When Pt3Al5Si (P3m1) is calculated with DFT-r2SCAN, the theoretical band-gap energy is 0.00 eV.
When trigonal GaSiS (P-3m1, trigonal) is calculated with DFT-HSE06, the theoretical band-gap energy is 1.74 eV.
We ran DFT-HSE06 on orthorhombic antimonyl bromide (SbOBr) (Cmcm, orthorhombic) and found that its theoretical minimum direct energy gap is 1.62 eV.
When NaPS2 (C2/c) is calculated with HSE06+D3, the mean atomic volume is 22.1 Å^3/atom.
We ran r2SCAN, from the Fermi surface on LiMnSe2 (P3m1) and found that its average unscreened plasma frequency is 2.47 eV.
We ran r2SCAN+rVV10 on hexagonal BaSrCa2Te4 (P63/mmc, hexagonal) and found that its total magnetic moment per atom is 0.00 μ_B/atom.
When tetragonal Cs2HgS2 (I4/mmm, tetragonal) is calculated with r2SCAN+rVV10, the ΔHf is -1.02 eV per atom.
When tetragonal BaAl4 (I4/mmm, tetragonal) is calculated with DFT-PBEsol, the total magnetic moment per atom is 0.00 μ_B/atom.
When monoclinic LiIn3Br6 (P21/c, monoclinic) is calculated with DFT-HSE06, the theoretical band-gap energy is 2.19 eV.
We ran vdW-DF3-opt2 on tetragonal RbKNa (P4/nmm, tetragonal) and found that its volumetric mass density is 1.24 g/cc, its energy relative to competing phases is 50 meV atom⁻¹ and its density of states at the Fermi energy is 0.76 per eV per atom.
When tetragonal Zn2SnGeAs4 (I-4, tetragonal) (start: HSE06) is calculated with GW (G0W0 from HSE06), the theoretical band-gap energy is 1.04 eV.
We ran r2SCAN+rVV10 on rhombohedral indium selenobromide (InSeBr) (R3m, rhombohedral) and found that its E_exf per unit area is 13.4 meV/Å².